Zr5In3 (P63/mcm, #193)
functional: LDA
near-Fermi-level density of states (DOS, window half-width ≈ 0.4 eV): 1.076 states/eV per atom

Hf5Ge3N (P63/mcm, #193), neutral vacant Ge site, 36-atom cell, from the pure elements
functional: SevenNet-l3i5 (machine-learned potential)
defect formation enthalpy ΔH_f: 2.4 eV

TaPd9Zn2 (P4/mmm)
functional: r2SCAN
near-Fermi-level density of states (DOS, window half-width ≈ 0.4 eV): 0.677 states/eV per atom

SrO3 (Aea2), (100) surface, 8.8 Å film
functional: HSE06
theoretical VBM–CBM gap: 4.3 eV

V2W3C2N3 (P3m1), S substituting for N (next to 6 W), 1 in 12
functional: PBEsol
ΔE_sub: 3.1 eV

MgSc3Fe2 (P4/mmm, #123)
functional: PBEsol
remark: without LO-TO splitting
top zone-centre optical mode: 299 cm^-1

V4InC2As (P-6m2, #187)
functional: BEEF-vdW
remark: doubtful: it includes the strain energy of another functional's geometry
E_form: -0.4 eV atom⁻¹

Sc3Pt2Ag3 (P-62m, #189)
functional: HSE06
volume: 19 Å3/atom

MgPbSnS3 (P3m1, #156), Al at the Sn position (site 1 of 2), 1 in 8
functional: HSE06
theoretical max. energy gap near E_F: 0.812 eV
theoretical E_gap (HOMO-LUMO): 0.000 eV

Mn2IrAl (F-43m, #216), (110) facet, 4.1 Å film
functional: LDA
remark: doubtful: it includes the strain energy of another functional's geometry
surface energy σ: 2.4 J m-2

Nb2Ru (P-3m1, #164), (10-10) facet, 3.9 Å film
functional: r2SCAN
work function Φ: 4.0 eV

Ba5Sb3 (P63/mcm, #193), neutral interstitial Sb, 32-atom cell, Sb-rich
functional: PBEsol
defect formation enthalpy ΔH_f: -1.3 eV

ZnGa4As4S (R3m), (11-20) surface, 7.9 Å film
functional: r²SCAN+D3(BJ)-ATM
electron affinity: 3.9 eV

Sc4GeS3 (I4/mmm), (100) surface, 10.5 Å film
functional: PBEsol
near-Fermi-level density of states (DOS, window half-width ≈ 0.2 eV): 0.299 states/eV per atom

Ti2ZnN (Cmcm)
functional: LDA
volume: 12 Å3/atom

Ru4Rh3Ni (P-6m2, #187)
functional: r2SCAN
near-Fermi-level density of states (DOS, window half-width ≈ 0.2 eV): 1.132 states/eV per atom